At the r2SCAN level, an In atom (bonded to 5 O; 3.98 Å from the defect) at an O vacancy holding one H (charge +1; as H on metal; the missing O was bonded to 2 In, 1 Ga and 1 Zn; nearest metals Zn at 2.1 Å, Ga at 2.2 Å, In at 2.6 Å, In at 2.7 Å and Ga at 3.3 Å) in low-density amorphous InGaZnO₄ (4.75 g/cm³) (remark: not checked against measurements; a learned potential made the glass; without the cell's charged background, about 0.2 eV higher per unit of positive charge; with the core hole its sign may differ) shows an initial-state indium 1s core-electron binding energy minus its mean value in the film without defects of 0.25 eV and a ΔEB(In 1s, initial state) with respect to the same site in the defect-free cell of 0.09 eV.
At the r2SCAN level, an In atom (bonded to 6 O; 3.87 Å from the defect) (the higher in shift of 2 such) at an O vacancy holding two H (charge 0; as two H on metals; the missing O was bonded to 2 In and 2 Zn; nearest metals Zn at 2.0 Å, In at 2.1 Å, In at 2.2 Å, Zn at 2.5 Å and Zn at 3.4 Å) in amorphous 2:1:1 indium-gallium-zinc oxide (remark: not checked against measurements; a learned potential made the glass; with the core hole its sign may differ) shows an initial-state indium 1s core-electron binding energy minus its mean value in the film without defects of 0.11 eV and a ΔEB(In 1s, initial state) with respect to the same site in the defect-free cell of -0.02 eV.
According to r2SCAN, an In atom (neighbours O at 2.00, 2.11, 2.13, 2.22 and 2.46 Å; nearest metal Ga at 2.89 Å; 2.68 Å from the defect) at an O vacancy (charge +2; the missing O was bonded to 2 In and 1 Zn; nearest metals Zn at 2.2 Å, In at 2.3 Å, In at 2.7 Å, Zn at 3.2 Å and In at 3.3 Å) in amorphous 5:1:3 indium-gallium-zinc oxide (remark: not checked against measurements; a learned potential made the glass; without the cell's charged background, about 0.2 eV higher per unit of positive charge; with the core hole its sign may differ) has an initial-state indium 1s core-electron binding energy minus its mean value in the film without defects of 1.13 eV and a ΔEB(In 1s, initial state) with respect to the same site in the defect-free cell of 0.63 eV.
According to r2SCAN, an In atom (bonded to 5 O; 3.93 Å from the defect) at an O vacancy (charge +2; the missing O was bonded to 1 In and 2 Ga; nearest metals Ga at 2.1 Å, In at 2.1 Å, Ga at 2.2 Å, Ga at 2.6 Å and Ga at 3.4 Å) in a-InGaO (In:Ga = 1:2) (remark: not checked against measurements; a learned potential made the glass; includes a lasting rearrangement of the glass; without the cell's charged background, about 0.2 eV higher per unit of positive charge; with the core hole its sign may differ) has an initial-state indium 1s core-electron binding energy minus its mean value in the film without defects of 0.50 eV and a ΔEB(In 1s, initial state) with respect to the same site in the defect-free cell of 0.17 eV.
At the r2SCAN level, an In atom (bonded to 6 O; to 5 O without the defect; 3.79 Å from the defect) at an O vacancy holding two H (charge 0; as two H on metals; the missing O was bonded to 3 In; nearest metals In at 1.9 Å, In at 2.1 Å, In at 2.1 Å, In at 3.7 Å and In at 3.7 Å) in amorphous In-Ga oxide (In:Ga = 3:1) (remark: not checked against measurements; a learned potential made the glass; with the core hole its sign may differ) shows an initial-state indium 1s core-electron binding energy minus its mean value in the film without defects of 0.10 eV and a ΔEB(In 1s, initial state) with respect to the same site in the defect-free cell of 0.05 eV.
According to r2SCAN, an In atom (bonded to 5 O; 2.85 Å from the defect) at interstitial H (charge -1; as a hydroxyl; nearest metals In at 2.5 Å, In at 2.8 Å, In at 2.8 Å, Ga at 2.8 Å and Zn at 2.9 Å) in amorphous In-Ga-Zn oxide (In:Ga:Zn = 10:1:1) (remark: not checked against measurements; a learned potential made the glass; it may ionize in a larger cell; metals trap two of the electrons, and in HSE06 such forms are almost never as stable as charge +1; includes a lasting rearrangement of the glass; without the cell's charged background, about 0.2 eV higher per unit of positive charge; with the core hole its sign may differ) has an initial-state indium 1s core-electron binding energy minus its mean value in the film without defects of 0.20 eV and a ΔEB(In 1s, initial state) with respect to the same site in the defect-free cell of 0.10 eV.
According to r2SCAN, an In atom (bonded to 4 O and 1 H; to 5 O without the defect; 1.92 Å from the defect) at an O vacancy holding two H (charge 0; as two H on metals; the missing O was bonded to 4 In; nearest metals In at 2.1 Å, In at 2.4 Å, In at 2.7 Å, In at 2.8 Å and In at 3.5 Å) in In₂O₃ in the amorphous phase (remark: not checked against measurements; a learned potential made the glass; includes a lasting rearrangement of the glass; with the core hole its sign may differ) has an initial-state indium 1s core-electron binding energy minus its mean value in the film without defects of 0.54 eV and a ΔEB(In 1s, initial state) with respect to the same site in the defect-free cell of 0.26 eV.
According to r2SCAN, an In atom (bonded to 5 O; 3.30 Å from the defect) at an O vacancy holding two H (charge +2; as one H on metal and a hydroxyl; the missing O was bonded to 2 In and 2 Zn; nearest metals In at 2.0 Å, Zn at 2.2 Å, In at 2.4 Å, Zn at 2.7 Å and Zn at 3.1 Å) in amorphous 3:1:1 indium-gallium-zinc oxide (remark: not checked against measurements; a learned potential made the glass; without the cell's charged background, about 0.2 eV higher per unit of positive charge; with the core hole its sign may differ) has an initial-state indium 1s core-electron binding energy minus its mean value in the film without defects of 0.47 eV and a ΔEB(In 1s, initial state) with respect to the same site in the defect-free cell of 0.11 eV.
At the r2SCAN level, an In atom (bonded to 5 O; 2.83 Å from the defect) at an O vacancy (charge 0; the missing O was bonded to 3 In and 1 Zn; nearest metals In at 2.0 Å, In at 2.4 Å, Zn at 2.6 Å, In at 2.8 Å and Zn at 3.4 Å) in a-InZnO (In:Zn = 1:1) (remark: not checked against measurements; a learned potential made the glass; with the core hole its sign may differ) shows an initial-state indium 1s core-electron binding energy minus its mean value in the film without defects of 0.23 eV and a ΔEB(In 1s, initial state) with respect to the same site in the defect-free cell of -0.12 eV.
At the r2SCAN level, an In atom (bonded to 6 O; 3.75 Å from the defect) at an O vacancy holding one H (charge -1; as H on metal; the missing O was bonded to 4 In; nearest metals In at 1.9 Å, In at 2.2 Å, In at 2.3 Å, In at 2.7 Å and Zn at 2.9 Å) in a-InZnO (In:Zn = 1:2) (remark: not checked against measurements; a learned potential made the glass; it may ionize in a larger cell; metals trap two of the electrons, and in HSE06 such forms are almost never as stable as charge +1; without the cell's charged background, about 0.2 eV higher per unit of positive charge; with the core hole its sign may differ) shows an initial-state indium 1s core-electron binding energy minus its mean value in the film without defects of -0.59 eV and a ΔEB(In 1s, initial state) with respect to the same site in the defect-free cell of -0.21 eV.
According to r2SCAN, an In atom (neighbours O at 2.18, 2.24 and 2.29 Å; H at 1.86 Å; nearest metal Zn at 2.68 Å; 1.86 Å from the defect) at an O vacancy holding one H (charge -1; as H on metal; the missing O was bonded to 2 In, 1 Ga and 1 Zn; nearest metals In at 2.0 Å, In at 2.2 Å, Ga at 2.2 Å, Zn at 2.3 Å and Ga at 3.5 Å) in amorphous 1:3:2 indium-gallium-zinc oxide (remark: not checked against measurements; a learned potential made the glass; metals trap two of the electrons, and in HSE06 such forms are almost never as stable as charge +1; without the cell's charged background, about 0.2 eV higher per unit of positive charge; with the core hole its sign may differ) has an initial-state indium 1s core-electron binding energy minus its mean value in the film without defects of 0.77 eV and a ΔEB(In 1s, initial state) with respect to the same site in the defect-free cell of 0.52 eV.
At the r2SCAN level, an In atom (bonded to 5 O; 3.35 Å from the defect) at an O vacancy holding one H (charge +1; as H on metal; the missing O was bonded to 3 In; nearest metals In at 2.0 Å, In at 2.3 Å, In at 2.5 Å, Zn at 3.6 Å and In at 3.7 Å) in amorphous 3:1:2 indium-gallium-zinc oxide (remark: not checked against measurements; a learned potential made the glass; without the cell's charged background, about 0.2 eV higher per unit of positive charge; with the core hole its sign may differ) shows an initial-state indium 1s core-electron binding energy minus its mean value in the film without defects of 0.20 eV and a ΔEB(In 1s, initial state) with respect to the same site in the defect-free cell of 0.21 eV.